Calculated properties

Within rev-vdW-DF2 with spin-orbit coupling, a 4-layer WSe2 slab in the AbA CaC AbA BaB configuration (stacking notation starts at the bottom, capitals mark anions) (remark: not checked against measurements) is found to have a valence band edge Ev at the zone centre relative to the vacuum above the top surface of -5.069 eV, a contribution of layer 1 from the bottom to the valence band maximum of 8 %, a contribution of layer 2 from the bottom to the valence band maximum of 34 %, a contribution of layer 3 from the bottom to the valence band maximum of 45 %, a contribution of layer 4 from the bottom to the valence band maximum of 13 % and a CBM energy at 0.56 of the distance from Γ to K, referenced to the top-surface vacuum level of -4.121 eV.
4-layer WS2 with AbA BcB CaC AbA stacking (stacking notation starts at the bottom, capitals mark anions) was studied in rev-vdW-DF2 (remark: not checked against measurements), where its valence-band maximum (VBM) vs. vacuum above the slab equals -5.460 eV and its vacuum-aligned CBM (top-side vacuum reference) equals -4.353 eV.
a 3-layer stack of BN in Ab Ca Ac stacking (stacking notation starts at the bottom, capitals mark anions) was studied in LDA (remark: not checked against measurements), where its valence-band maximum (VBM) vs. vacuum above the slab equals -6.134 eV and its vacuum-aligned CBM (top-side vacuum reference) equals -1.927 eV.
Within r2SCAN+rVV10, a 4-layer stack of MoS2 in AbA CaC AcA CaC stacking (sites lettered from the bottom, anions in capitals) (remark: not checked against measurements) is found to have a valence band edge Ev at the zone centre relative to the vacuum above the top surface of -5.545 eV, a contribution of layer 1 from the bottom to the valence band maximum of 15 %, a contribution of layer 2 from the bottom to the valence band maximum of 43 %, a contribution of layer 3 from the bottom to the valence band maximum of 34 %, a contribution of layer 4 from the bottom to the valence band maximum of 8 % and a CBM energy at 0.53 of the distance from Γ to K, referenced to the top-surface vacuum level of -4.394 eV.